r²SCAN+rVV10 shifted to the HSE06 gap run on barium copper protactinium selenide (Ba2Cu2PaSe5) (C2/m) finished: principal refractive index at 589 nm (37° from a) = 2.67, refractive index at 589 nm at 11° to the c axis = 2.78, refractive index for 589 nm light polarised parallel to the b-axis = 2.83
r²SCAN+U shifted to the HSE06 gap run on yttrium titanium oxide (YTiO3) (Cc) finished: refractive index approximately perpendicular to (001) at a wavelength of 589 nm = 2.25, principal refractive index at 589 nm (5° from a) = 2.66, refractive index for 589 nm light polarised parallel to the b-axis = 2.83
r²SCAN shifted to the HSE06 gap run on cesium hexafluoroosmate(V) (CsOsF6) (R-3m) finished: ordinary refractive index at 589 nm = 1.57, index of refraction for c-polarized light (589 nm) = 1.58
r²SCAN+U shifted to the HSE06 gap run on double perovskite Sr2CrSbO6 (C2/m) finished: 589 nm refractive index along an indicatrix axis inclined at 8° to b = 2.00, index of refraction at 589 nm approximately perpendicular to the bc-plane = 2.00, refractive index at 589 nm at 8° to the c axis = 2.01
r²SCAN shifted to the HSE06 gap+SOC run on RbMgAsI6 (P312) finished: ordinary refractive index at 589 nm = 2.54, index of refraction for c-polarized light (589 nm) = 2.41
r²SCAN+rVV10 shifted to the HSE06 gap run on C10H10N2 (P21) finished: refractive index for 589 nm light polarised parallel to the b-axis = 1.66, principal refractive index at 589 nm (32° from a) = 1.72, refractive index at 589 nm at 32° to the c axis = 2.31
r²SCAN+rVV10 shifted to the HSE06 gap run on Rb3SiTe3 (C2/m) finished: refractive index at 589 nm at 51° to the c axis = 2.27, refractive index for 589 nm light polarised parallel to the b-axis = 2.37, principal refractive index at 589 nm (25° from a) = 2.39
r²SCAN shifted to the HSE06 gap run on NaSnO(AsO4) (C2/c) finished: index of refraction at 589 nm approximately perpendicular to the bc-plane = 1.76, refractive index for 589 nm light polarised parallel to the b-axis = 1.79, refractive index at 589 nm at 10° to the c axis = 1.81
r²SCAN+U shifted to the HSE06 gap run on Li2W(PO4)2 (P21/c) finished: principal refractive index at 589 nm (7° from a) = 1.83, refractive index approximately perpendicular to (001) at a wavelength of 589 nm = 1.88, refractive index for 589 nm light polarised parallel to the b-axis = 1.88
r²SCAN+rVV10 shifted to the HSE06 gap run on C6H4N4S (Pbcn) finished: refractive index at 589 nm for light polarized along a = 1.67, refractive index for 589 nm light polarised parallel to the b-axis = 2.42, index of refraction for c-polarized light (589 nm) = 1.98
r²SCAN shifted to the HSE06 gap+SOC run on RbNaTlBi (R3m) finished: ordinary refractive index at 589 nm = 3.24, index of refraction for c-polarized light (589 nm) = 2.93
r²SCAN+rVV10 shifted to the HSE06 gap run on ZrGeTe4 (Cmc21) finished: refractive index at 589 nm for light polarized along a = 4.02, refractive index for 589 nm light polarised parallel to the b-axis = 3.75, index of refraction for c-polarized light (589 nm) = 4.67